{"formula": "Ba3Pd3In", "sg": "#63", "xc": "DFT (r2SCAN)", "Ba 5p PDOS per atom integrated over occupied states": 6.0, "occupied Ba 5p band center relative to the Fermi level [eV]": -13.99, "Pd 4d PDOS per atom integrated over occupied states": 9.6, "occupied Pd 4d band center relative to the Fermi level [eV]": -2.68, "In 5s PDOS per atom integrated over occupied states": 1.5, "occupied In 5s band center relative to the Fermi level [eV]": -5.46}
{"formula": "BaHf(AsO4)2", "sg": "#147", "xc": "DFT (r2SCAN)", "As 4p PDOS per atom integrated over occupied states": 1.2, "VBM-referenced center of mass of the occupied As 4p partial DOS [eV]": -4.50, "O 2p PDOS per atom integrated over occupied states": 5.0, "VBM-referenced center of mass of the occupied O 2p partial DOS [eV]": -2.15}
{"formula": "CoIrGe", "sg": "#62", "xc": "DFT (r2SCAN)", "Ge 4p PDOS per atom integrated over occupied states": 2.9, "occupied Ge 4p band center relative to the Fermi level [eV]": -5.06}
{"formula": "Cs2ThCl4F2", "sg": "#12", "xc": "r²SCAN+rVV10", "Cs 5p PDOS per atom integrated over occupied states": 6.0, "VBM-referenced center of mass of the occupied Cs 5p partial DOS [eV]": -5.50, "Th 6d PDOS per atom integrated over occupied states": 1.4, "VBM-referenced center of mass of the occupied Th 6d partial DOS [eV]": -2.08, "Th 5f PDOS per atom integrated over occupied states": 0.6, "VBM-referenced center of mass of the occupied Th 5f partial DOS [eV]": -1.42}
{"formula": "LiAu3TiTe4", "sg": "#215", "xc": "r²SCAN+rVV10", "Te 5p PDOS per atom integrated over occupied states": 4.6, "VBM-referenced center of mass of the occupied Te 5p partial DOS [eV]": -3.29}
{"formula": "C10H9BrN4OS", "sg": "P-1", "xc": "r²SCAN+rVV10", "N 2p PDOS per atom integrated over occupied states": 3.2, "VBM-referenced center of mass of the occupied N 2p partial DOS [eV]": -5.58, "S 3p PDOS per atom integrated over occupied states": 4.4, "VBM-referenced center of mass of the occupied S 3p partial DOS [eV]": -1.72, "Br 4p PDOS per atom integrated over occupied states": 5.0, "VBM-referenced center of mass of the occupied Br 4p partial DOS [eV]": -2.40}
{"formula": "Y4Pd12Al", "sg": "#229", "xc": "DFT (r2SCAN)", "Y 4d PDOS per atom integrated over occupied states": 1.9, "occupied Y 4d band center relative to the Fermi level [eV]": -3.13, "Pd 4d PDOS per atom integrated over occupied states": 9.3, "occupied Pd 4d band center relative to the Fermi level [eV]": -3.25, "Al 3p PDOS per atom integrated over occupied states": 2.1, "occupied Al 3p band center relative to the Fermi level [eV]": -3.69}
{"formula": "Hf3Fe4Ge4", "sg": "#71", "xc": "DFT (r2SCAN)", "Ge 4p PDOS per atom integrated over occupied states": 3.2, "occupied Ge 4p band center relative to the Fermi level [eV]": -3.75}